Simulation summary

formula, symmetry, functional, result
CrCuSrSe3, P21/m, DFT (r2SCAN), Cu NQCC (absolute value) 5.37 MHz; frequency of the uppermost Cu NQR line 2.98 MHz; principal component of the electric field gradient at the chromium site -1.79 ×10²¹ V/m²; (V_xx − V_yy)/V_zz at the Cr site 0.57; Cr NQCC (absolute value) 6.51 MHz; frequency of the uppermost Cr NQR line 3.42 MHz
NiGeTe, P21/c, DFT (r2SCAN), Ge NQCC (absolute value) 52.6 MHz; frequency of the uppermost Ge NQR line 8.58 MHz; principal component of the electric field gradient at the tellurium site -6.85 ×10²¹ V/m²; (V_xx − V_yy)/V_zz at the Te site 0.91
W2NbMnLi4O12, P1, r2SCAN+U, Nb NQCC (absolute value) 40.3 MHz; frequency of the uppermost Nb NQR line 6.52 MHz
Ti2RbBr6, C2/m, r2SCAN+U+rVV10, Ti NQCC (absolute value) 30.0 MHz; frequency of the uppermost Ti NQR line 6.16 MHz